Calculated properties

r²SCAN+rVV10 run on yttrium indium oxide (11-20) with a HgIn(10-14) overlayer (remark: this method failed a lab check: work of separation) finished: separation work = 0.96 J/m²
r²SCAN+rVV10 with HSE06 band edges run on hexagonal gallium nitride (11-20) deposited on selenium dioxide (100) finished: valence band lineup (GaN measured from SeO2) = 2.45 eV, conduction band lineup (GaN measured from SeO2) = 0.63 eV
r²SCAN+rVV10 with HSE06 band edges run on gadolinium oxide (110) contacted by PdCoO2(01-12) (remark: this method failed a lab check: a barrier's change between two metals on one substrate; 4f levels left out) finished: Schottky barrier Φ_n = 2.94 eV, Schottky barrier Φ_p = 2.45 eV
r²SCAN+rVV10 run on lithium hydroxide (001) with a trinickel diselenide (11-20) overlayer finished: closest atomic contact across the interface = 2.02 Å, interface dipole potential step ΔV = 2.72 eV
r²SCAN+rVV10 run on ZrNi3(0001) with a Cu3Au(111) overlayer finished: separation work = 3.85 J/m², closest atomic contact across the interface = 2.54 Å, contact potential difference Φ(Cu3Au) − Φ(ZrNi3) = 0.31 eV
r²SCAN+rVV10 run on monolayer WSSe (S side down) on Cd(10-10) finished: vacuum level change (sheet-covered minus bare surface) = -0.451 eV
HSE06 + SOC run on In0.5625Ga0.4375P/AlAs on GaAs(001) finished: conduction band lineup (AlAs measured from In0.5625Ga0.4375P) = 0.018 eV, valence band lineup (In0.5625Ga0.4375P measured from AlAs) = 0.119 eV, theoretical band gap of In0.5625Ga0.4375P = 1.835 eV, theoretical band gap of AlAs = 1.971 eV
r²SCAN+rVV10 run on indium(101) coating on niobium pentoxide (100) (remark: this method failed a lab check: a work of adhesion's change between two substrates) finished: ideal work of separation (W_sep) = 0.62 J/m², interfacial work of adhesion (bounded above by 2γ of the metal) = 0.62 J/m², wetting angle θ = 78 deg
r²SCAN with HSE06 band edges run on LaPd3 on 4H-SiC(0001) (remark: this method failed its lab check) finished: Schottky barrier Φ_n = 1.03 eV, Schottky barrier Φ_p = 2.11 eV
DFT (r2SCAN) run on crystalline Ta3WC4 on amorphous Al2O3 (remark: a learned potential made the glass; this method failed its lab check) finished: effective work function of the metal on the dielectric = 3.976 eV
r²SCAN+rVV10 run on Fm-3m PrH2(111) on I41/amd ZrSiO4(100) finished: closest atomic contact across the interface = 1.96 Å, interface dipole potential step ΔV = -0.32 eV
r²SCAN+rVV10 run on tungsten trioxide (001) with a LuIr2(100) overlayer (remark: this method failed a lab check: work of separation) finished: separation work = 2.94 J/m²
r²SCAN+rVV10 run on iron(111) with a calcium hydroxide (0001) overlayer (remark: an idealized interface; this method failed its lab check) finished: high-frequency (clamped-ion) inverse interface capacitance = -1.9 m²/F, interface contribution to EOT (frozen ions) = -0.7 Å
r²SCAN+rVV10 run on cubic cadmium selenide (110) with a hexagonal niobium nitride (10-10) overlayer finished: closest atomic contact across the interface = 2.33 Å, interface dipole potential step ΔV = -0.08 eV
r²SCAN+rVV10 run on sodium arsenide (0001) with a hexagonal molybdenum disulfide (0001) overlayer finished: separation work = 0.53 J/m², closest atomic contact across the interface = 2.88 Å, interface dipole potential step ΔV = 2.27 eV
r²SCAN+rVV10 run on aluminum fluoride (0001) with an AsS2(100) overlayer finished: separation work = 0.22 J/m², closest atomic contact across the interface = 2.37 Å, interface dipole potential step ΔV = -1.99 eV